Simulation summary

[DFT-HSE06] Cu2ZnSiTe4 (I-4): calculated electronic band gap = 1.27 eV; vs expt.: Cu2ZnSiTe4 (tetragonal, I-42m): band gap = 1.47 eV
[DFT-r2SCAN] Y2Ni7Pt48Zn7 (Fm-3m) (remark: the magnetic order is undecided): max. atomic moment = 1.22 Bohr magnetons, saturation magnetisation μ_0M_s = 0.16 T, spin polarization ratio at the Fermi energy (absolute value) = 1 %